* NaLaTe2 [R3m]: PET-MAD-S 1.6 (machine-learned potential) formation energy -1.65 eV per atom
* InPd₃ [Pm-3m], +0.75% (111) biaxial strain: GGA-PBEsol density of states within about 0.2 eV of the Fermi level 0.834 states/eV per atom, mean Fermi velocity 3.468 10⁵ m/s, energy relative to the unstrained cell 1.531 meV/atom, mean in-plane stress, positive in tension 2.044 GPa
* Mn₃Nb₂Si [R-3m]: HSE (remark: doubtful: the cells may be in different spin or electronic states, so their differences needn't come from the stated change) volume 15.5 Å³ per atom
* CdAu₂SiSe₂Te₂ [C2]: GGA-PBEsol mean electron effective mass 0.20 electron masses
* ZnHg₂CdTe₄ [Cm]: MACE-MPA-0 (machine-learned potential) volume 35.0 Å³ per atom
* CdSrOTe [P6₃mc]: GGA-PBEsol hole mass (harmonic mean over directions) 0.296 m_e, shear modulus (Hill average) 20.79 GPa, Young's modulus (Hill average) 54.41 GPa, elastic constant C11 82.45 GPa, elastic constant C12 40.67 GPa
* GaBiAg₂Se₄ [I-4]: HSE calculated band gap 1.74 eV
* ReNb₃S₈ [R3m]: rVV10 (remark: doubtful) hole mass (harmonic mean over directions) 1.160 m_e
* Al₂Ti₆P [P-62m]: r²SCAN resistivity at 300 K 36.3 μΩ cm
* Al₄N₂PSb [Pm], +1.5% axial strain in the [001] direction: BLYP density of states within about 0.2 eV of the Fermi level 0.121 states/eV per atom, energy relative to the unstrained cell 1.300 meV/atom, uniaxial stress, positive in tension 1.711 GPa
* ZnCd₃STe₃ [P3m1]: PET-OMat-S+D3(BJ) (machine-learned potential) lowest optical phonon at the zone centre (negative if imaginary) 19.98 cm⁻¹
* AlGa₃N₄ [R3m]: GFN1-xTB (tight binding) lowest optical phonon at the zone centre (negative if imaginary) 74.48 cm⁻¹
* La₂EuO₄I [P4/mmm]: GGA-PBEsol lowest optical phonon at the zone centre (negative if imaginary) 45.10 cm⁻¹
* SnGa₂CdAs₄ [I-42m]: HISS calculated band gap 1.00 eV
* MoKCs₂I₆ [Fm-3m]: DD-r²SCANH calculated band gap 4.13 eV
* AlZn₂Nb [P4/mmm]: GGA-PBEsol resistivity times mean free path, ρλ (mean over directions) 17.08 10⁻¹⁶ Ω m², resistivity times mean free path, ρλ (in the basal plane) 17.09 10⁻¹⁶ Ω m², resistivity times mean free path, ρλ (along c) 17.05 10⁻¹⁶ Ω m², Poisson's ratio (Hill average) 0.230, longitudinal speed of sound in a polycrystal 6.085 km/s, transverse speed of sound in a polycrystal 3.603 km/s
* beta-Ga₂Se₃ [Cc], (001) in-plane biaxial strain of +1.6%, no out-of-plane cell relaxation: PET-OMAD-S+D3(BJ) (machine-learned potential) energy relative to the unstrained cell 3.301 meV/atom, mean in-plane stress, positive in tension 1.380 GPa
* W₄Nb₂Ta₂BC₃ [Cm]: r²SCAN+D3(BJ)-ATM formation energy -0.39 eV per atom
* ZnGeN₂ [R-3m]: HSE lowest optical phonon at the zone centre (negative if imaginary) 98.49 cm⁻¹
* GaCuGe [P4/nmm]: HSE calculated band gap 0.00 eV
* Al₂Ga₄AsSb₅ [P3m1]: HSE (remark: doubtful: the gap is so narrow that the bands may be inverted) hole mass (harmonic mean over directions) 0.101 m_e
* Rh₂ScSi₂ [I4/mmm], lattice fixed to that of ScCu₂Si₂: HSE calculated band gap 0.00 eV
* InBiO₂S [P4mm]: r²SCAN density 7.002 g/cm³, mean distance to the nearest neighbour 2.247 Å, lattice constant a 3.927 Å, lattice constant c 5.963 Å, mean distance from the In site to its 5 nearest neighbours 2.207 Å
* GaAlPBi [Pmm2]: HSE (remark: doubtful: it includes the strain energy of another functional's geometry) formation energy -0.21 eV per atom